Calculated properties

Q: What does r2SCAN+SOC give for the (110) surface of Ta3MoSi2 (space group Fmm2) (8.7 Å film) (remark: doubtful: it includes the strain energy of another functional's geometry)?
A: The surface energy is 2.60 J/m².

Task: estimate the PBEsol result for the (001) face of orthorhombic O2 Pb1 (space group Pnma, no. 62) (t<sub>film</sub> = 5.6 Å).
Answer: surface energy 1.31 J/m²